compound  theory  remark  result
BaNb4O6(001) (P4/mmm)/CaO(100) (Fm-3m) junction  r2SCAN+rVV10  this method failed a lab check: work of separation  work of separation 1.08 J/m²
P4/mmm BaNb7O9(001) on I4/mcm CuAl2(110)  r2SCAN+rVV10  -  work of separation 1.40 J/m²; shortest distance across the interface 1.82 Å; work function of BaNb7O9 minus that of CuAl2 -3.42 eV
CsF(110) (Fm-3m)/ZnSnAs2(110) (I-42d) junction, fit 2  r2SCAN+rVV10  -  work of separation 0.626 J/m²; shortest distance across the interface 2.06 Å; interface dipole -2.71 eV
Te4O9(0001) (R-3)/MoS2(0001) (P63/mmc) junction  r2SCAN+rVV10  -  work of separation 0.288 J/m²; shortest distance across the interface 3.12 Å; interface dipole -0.0465 eV
MgAg(110) (Pm-3m)/SrS(100) (Fm-3m) junction  r2SCAN+rVV10  this method failed a lab check: work of separation  work of separation 0.577 J/m²
LuS(100) (Fm-3m)/ZnS(100) (F-43m) junction  r2SCAN+rVV10  this method failed a lab check: work of separation  work of separation 1.24 J/m²
InNbO4(010) (P2/c)/ZnO(10-10) (P63mc) junction  r2SCAN+rVV10  -  work of separation 1.86 J/m²; shortest distance across the interface 1.98 Å; interface dipole -0.179 eV
V3Sn(100) (Pm-3n)/LiOH(001) (P4/nmm) junction  r2SCAN+rVV10  this method failed a lab check: work of separation  work of separation 0.801 J/m²
ZrO2(110) (Pca21)/As2Se3(010) (P21/c) junction  r2SCAN+rVV10  -  work of separation 0.449 J/m²; shortest distance across the interface 1.92 Å; interface dipole -0.387 eV
Cd(0001)/TiN(110) interface  r2SCAN+rVV10  -  work of separation 1.58 J/m²; Wad (capped at 2γ_metal) 0.919 J/m²; contact angle 0 °; equilibrium interfacial distance d0 2.51 Å
NaCl(100) (Fm-3m)/MgSe(100) (Fm-3m) junction  r2SCAN+rVV10  -  work of separation 0.651 J/m²; shortest distance across the interface 2.79 Å; interface dipole -1.53 eV
Cr5B3(101) (I4/mcm)/AlGaAs2(112) (P-4m2) [zincblende (110)] junction  r2SCAN+rVV10  this method failed a lab check: work of separation  work of separation 2.58 J/m²